Simulation summary

the first transition state in the aqueous cleavage of the B-O bond of B(OH)2-OSi(OH)3 (a cluster model of borosilicate glass) by acid hydrolysis with H3O⁺, 1 further explicit water, etchant at 1 mol/L, associative path; at this point: B-O forms; ωB97M-V/SMD//B3LYP-D4; B-O Wiberg bond order (bond to the leaving group): 0.88; IAO atomic charge at the B centre: 0.95 e; IAO atomic charge on the departing O atom: -0.88 e; B-O Wiberg bond order (forming bond): 0.31
first transition state (TS1) in the aqueous reaction of H2O with B(OH)<sub>2</sub>-OB(OH)<sub>2</sub> (B<sub>2</sub>O<sub>3</sub> model cluster, B-O bond cleavage), 3 further explicit waters, in pure water, associative path; at this point: B-O forms; ωB97M-V/SMD//B3LYP-D4; B-O Wiberg bond order (bond to the leaving group): 0.83; IAO atomic charge at the B centre: 0.92 e; IAO atomic charge on the departing O atom: -0.76 e; B-O Wiberg bond order (forming bond): 0.32
reaction intermediate for B–O bond cleavage by HF<sub>2</sub>⁻ in the B<sub>2</sub>O<sub>3</sub> cluster model B(OH)<sub>2</sub>-OB(OH)<sub>2</sub> in aqueous solution, 3 further explicit waters, etchant at 1 mol/L, associative path; at this point: adduct; ωB97M-V/SMD//B3LYP-D4; B-O Wiberg bond order (bond to the leaving group): 0.73; IAO atomic charge at the B centre: 0.95 e; IAO atomic charge on the departing O atom: -0.78 e; B-F Wiberg bond order (new bond): 0.63
second intermediate in the aqueous cleavage of the B-O bond of B(OH)2-OSi(OH)3 (a cluster model of borosilicate glass) by acetic acid, 3 further explicit waters, etchant at 1 mol/L, associative path; at this point: adduct; ωB97M-V/SMD//B3LYP-D4; B-O Wiberg bond order (bond to the leaving group): 0.57; IAO atomic charge at the B centre: 0.89 e; IAO atomic charge on the departing O atom: -0.79 e
the first intermediate in the aqueous cleavage of the B-O bond of B(OH)2-OSi(OH)3 (a cluster model of borosilicate glass) by HF with acetic acid, 3 further explicit waters, etchant at 1 mol/L, its parts already together, associative path; at this point: adduct; ωB97M-V/SMD//B3LYP-D4; B-O Wiberg bond order (bond to the leaving group): 0.79; IAO atomic charge at the B centre: 0.93 e; IAO atomic charge on the departing O atom: -0.90 e; B-F Wiberg bond order (new bond): 0.61
second transition state in the aqueous cleavage of the B-O bond of B(OH)2-OSi(OH)3 (a cluster model of borosilicate glass) by HO2⁻ (keeping its O-O bond), 3 further explicit waters, etchant at 1 mol/L, associative path; at this point: B-O breaks; ωB97M-V/SMD//B3LYP-D4; B-O Wiberg bond order (bond to the leaving group): 0.24; IAO atomic charge at the B centre: 0.90 e; IAO atomic charge on the departing O atom: -1.00 e
the first intermediate in the aqueous cleavage of the B-O bond of B(OH)2-OB(OH)2 (a cluster model of B2O3) by HF with H3O⁺, 3 further explicit waters, etchant at 1 mol/L, its parts already together, associative path; at this point: adduct; ωB97M-V/SMD//B3LYP-D4; B-O Wiberg bond order (bond to the leaving group): 0.79; IAO atomic charge at the B centre: 0.99 e; IAO atomic charge on the departing O atom: -0.74 e; B-F Wiberg bond order (new bond): 0.74
intermediate in the aqueous cleavage of the B-O bond of B(OH)2-OPO(OH)2 (a cluster model of borophosphosilicate glass) by F⁻, 3 further explicit waters, etchant at 1 mol/L, associative path; at this point: adduct; ωB97M-V/SMD//B3LYP-D4; B-O Wiberg bond order (bond to the leaving group): 0.68; IAO atomic charge at the B centre: 0.95 e; IAO atomic charge on the departing O atom: -0.88 e; B-F Wiberg bond order (new bond): 0.70
first transition state in the aqueous cleavage of the B-O bond of B(OH)2-OSi(OH)3 (a cluster model of borosilicate glass) by NH3, 3 further explicit waters, etchant at 1 mol/L, associative path; at this point: B-N forms; ωB97M-V/SMD//B3LYP-D4; B-O Wiberg bond order (bond to the leaving group): 0.93; IAO atomic charge at the B centre: 0.94 e; IAO atomic charge on the departing O atom: -0.87 e; B-N Wiberg bond order (forming bond): 0.11
first transition state in the aqueous cleavage of the B-O bond of B(OH)2-OSi(OH)3 (a cluster model of borosilicate glass) by two HF, 3 further explicit waters, etchant at 1 mol/L, its parts already together, associative path; at this point: B-F forms and H transfer; ωB97M-V/SMD//B3LYP-D4; B-O Wiberg bond order (bond to the leaving group): 0.88; IAO atomic charge at the B centre: 0.94 e; IAO atomic charge on the departing O atom: -0.88 e; B-F Wiberg bond order (forming bond): 0.30
second intermediate in the aqueous cleavage of the B-O bond of BF2-OSi(OH)3 (a cluster model of borosilicate glass) by water (helped by H3PO4), 3 further explicit waters, etchant at 1 mol/L, associative path; at this point: adduct; ωB97M-V/SMD//B3LYP-D4; B-O Wiberg bond order (bond to the leaving group): 0.57; IAO atomic charge at the B centre: 1.04 e; IAO atomic charge on the departing O atom: -0.78 e
the second transition state in the aqueous cleavage of the B-O bond of B(OH)2-OPO(OH)2 (a cluster model of borophosphosilicate glass) by OH⁻, 3 further explicit waters, etchant at 1 mol/L, associative path; at this point: H transfer; ωB97M-V/SMD//B3LYP-D4; B-O Wiberg bond order (bond to the leaving group): 0.69; IAO atomic charge at the B centre: 0.90 e; IAO atomic charge on the departing O atom: -0.89 e
second transition state of F⁻ attack on the B<sub>2</sub>O<sub>3</sub> model cluster B(OH)<sub>2</sub>-OB(OH)<sub>2</sub> in aqueous solution (B–O cleavage pathway), 3 further explicit waters, etchant at 1 mol/L, associative path; at this point: B-O breaks; ωB97M-V/SMD//B3LYP-D4; B-O Wiberg bond order (bond to the leaving group): 0.12; IAO atomic charge at the B centre: 1.01 e; IAO atomic charge on the departing O atom: -0.87 e
the second intermediate in the aqueous cleavage of the B-O bond of B(OH)2-OSi(OH)3 (a cluster model of borosilicate glass) by HF with acetic acid, 3 further explicit waters, etchant at 1 mol/L, its parts already together, associative path; at this point: adduct; ωB97M-V/SMD//B3LYP-D4; B-O Wiberg bond order (bond to the leaving group): 0.84; IAO atomic charge at the B centre: 0.98 e; IAO atomic charge on the departing O atom: -0.90 e; B-F Wiberg bond order (new bond): 0.73
first intermediate in the aqueous cleavage of the B-O bond of BF2-OSi(OH)3 (a cluster model of borosilicate glass) by F⁻, 3 further explicit waters, etchant at 1 mol/L, associative path; at this point: adduct; ωB97M-V/SMD//B3LYP-D4; B-O Wiberg bond order (bond to the leaving group): 0.82; IAO atomic charge at the B centre: 1.03 e; IAO atomic charge on the departing O atom: -0.92 e
third transition state in the aqueous cleavage of the B-O bond of B(OH)2-OSi(OH)3 (a cluster model of borosilicate glass) by H3PO4, 2 further explicit waters, etchant at 1 mol/L, associative path; at this point: B-O breaks; ωB97M-V/SMD//B3LYP-D4; B-O Wiberg bond order (bond to the leaving group): 0.39; IAO atomic charge at the B centre: 0.91 e; IAO atomic charge on the departing O atom: -0.80 e
the third transition state in the aqueous cleavage of the B-O bond of B(OH)2-OSi(OH)3 (a cluster model of borosilicate glass) by acid hydrolysis with H3O⁺, 3 further explicit waters, etchant at 1 mol/L, associative path; at this point: B-O breaks and H transfer; ωB97M-V/SMD//B3LYP-D4; B-O Wiberg bond order (bond to the leaving group): 0.30; IAO atomic charge at the B centre: 0.95 e; IAO atomic charge on the departing O atom: -0.83 e
the first transition state in the aqueous cleavage of the B-O bond of B(OH)F-OSi(OH)3 (a cluster model of borosilicate glass) by acid hydrolysis with H3O⁺, 3 further explicit waters, etchant at 1 mol/L, associative path; at this point: B-O forms; ωB97M-V/SMD//B3LYP-D4; B-O Wiberg bond order (bond to the leaving group): 0.94; IAO atomic charge at the B centre: 1.02 e; IAO atomic charge on the departing O atom: -0.87 e; B-O Wiberg bond order (forming bond): 0.27
first transition state in the aqueous cleavage of the B-O bond of B(OH)2-OSi(OH)3 (a cluster model of borosilicate glass) by acetic acid, 3 further explicit waters, etchant at 1 mol/L, associative path; at this point: B-O forms and H transfer; ωB97M-V/SMD//B3LYP-D4; B-O Wiberg bond order (bond to the leaving group): 0.80; IAO atomic charge at the B centre: 0.89 e; IAO atomic charge on the departing O atom: -0.90 e; B-O Wiberg bond order (forming bond): 0.49
second intermediate in the aqueous cleavage of the B-O bond of B(OH)2-OSi(OH)3 (a cluster model of borosilicate glass) by HF with HCl, 3 further explicit waters, etchant at 1 mol/L, its parts already together, associative path; at this point: adduct; ωB97M-V/SMD//B3LYP-D4; B-O Wiberg bond order (bond to the leaving group): 0.51; IAO atomic charge at the B centre: 0.98 e; IAO atomic charge on the departing O atom: -0.77 e; B-F Wiberg bond order (new bond): 0.75
intermediate in the aqueous cleavage of the B-O bond of [B(OH)F2-OSiH3]⁻ (a cluster model of borosilicate glass) by acid hydrolysis with H3O⁺, 3 further explicit waters, etchant at 1 mol/L, dissociative path; at this point: with the bond broken and nothing in its place; ωB97M-V/SMD//B3LYP-D4; B-O Wiberg bond order (bond to the leaving group): 0.08; IAO atomic charge at the B centre: 1.10 e; IAO atomic charge on the departing O atom: -0.87 e
the first intermediate in the aqueous cleavage of the B-O bond of B(OH)2-OH by H2O2 (keeping its O-O bond), 3 further explicit waters, etchant at 1 mol/L, associative path; at this point: adduct; ωB97M-V/SMD//B3LYP-D4; B-O Wiberg bond order (bond to the leaving group): 0.73; IAO atomic charge at the B centre: 0.90 e; IAO atomic charge on the departing O atom: -0.74 e
first transition state in the aqueous cleavage of the B-O bond of B(OH)2-OPO(OH)2 (a cluster model of borophosphosilicate glass) by HF, 3 further explicit waters, etchant at 1 mol/L, associative path; at this point: B-F forms and H transfer; ωB97M-V/SMD//B3LYP-D4; B-O Wiberg bond order (bond to the leaving group): 0.82; IAO atomic charge at the B centre: 0.95 e; IAO atomic charge on the departing O atom: -0.84 e; B-F Wiberg bond order (forming bond): 0.23
first transition state in the aqueous cleavage of the B-O bond of B(OH)2-OPO(OH)2 (a cluster model of borophosphosilicate glass) by acid hydrolysis with H3O⁺, 3 further explicit waters, etchant at 1 mol/L, associative path; at this point: B-O forms; ωB97M-V/SMD//B3LYP-D4; B-O Wiberg bond order (bond to the leaving group): 0.84; IAO atomic charge at the B centre: 0.96 e; IAO atomic charge on the departing O atom: -0.83 e; B-O Wiberg bond order (forming bond): 0.22
the second transition state in the aqueous cleavage of the B-O bond of B(OH)2-OB(OH)2 (a cluster model of B2O3) by OH⁻, 3 further explicit waters, etchant at 1 mol/L, associative path; at this point: B-O breaks; ωB97M-V/SMD//B3LYP-D4; B-O Wiberg bond order (bond to the leaving group): 0.20; IAO atomic charge at the B centre: 0.93 e; IAO atomic charge on the departing O atom: -0.86 e
first intermediate in the aqueous cleavage of the B-O bond of B(OH)2-OB(OH)2 (a cluster model of B2O3) by acid hydrolysis with H3O⁺, 3 further explicit waters, etchant at 1 mol/L, associative path; at this point: adduct; ωB97M-V/SMD//B3LYP-D4; B-O Wiberg bond order (bond to the leaving group): 0.79; IAO atomic charge at the B centre: 0.92 e; IAO atomic charge on the departing O atom: -0.75 e
first intermediate in the aqueous cleavage of the B-O bond of B(OH)F-OSi(OH)3 (a cluster model of borosilicate glass) by HF with H3O⁺, 3 further explicit waters, etchant at 1 mol/L, its parts already together, associative path; at this point: adduct; ωB97M-V/SMD//B3LYP-D4; B-O Wiberg bond order (bond to the leaving group): 0.79; IAO atomic charge at the B centre: 1.02 e; IAO atomic charge on the departing O atom: -0.90 e
intermediate in the aqueous cleavage of the B-O bond of B(OH)2-OSi(OH)3 (a cluster model of borosilicate glass) by water (helped by HF), 3 further explicit waters, etchant at 1 mol/L, associative path; at this point: adduct; ωB97M-V/SMD//B3LYP-D4; B-O Wiberg bond order (bond to the leaving group): 0.81; IAO atomic charge at the B centre: 0.91 e; IAO atomic charge on the departing O atom: -0.90 e
the first transition state in the aqueous cleavage of the B-O bond of B(OH)2-OSi(OH)3 (a cluster model of borosilicate glass) by NH2OH (by its O), 3 further explicit waters, etchant at 1 mol/L, associative path; at this point: B-O forms; ωB97M-V/SMD//B3LYP-D4; B-O Wiberg bond order (bond to the leaving group): 0.90; IAO atomic charge at the B centre: 0.90 e; IAO atomic charge on the departing O atom: -0.89 e; B-O Wiberg bond order (forming bond): 0.22
third transition state in the aqueous cleavage of the B-O bond of B(OH)F-OSi(OH)3 (a cluster model of borosilicate glass) by acid hydrolysis with H3O⁺, 3 further explicit waters, etchant at 1 mol/L, associative path; at this point: B-O breaks; ωB97M-V/SMD//B3LYP-D4; B-O Wiberg bond order (bond to the leaving group): 0.31; IAO atomic charge at the B centre: 1.01 e; IAO atomic charge on the departing O atom: -0.81 e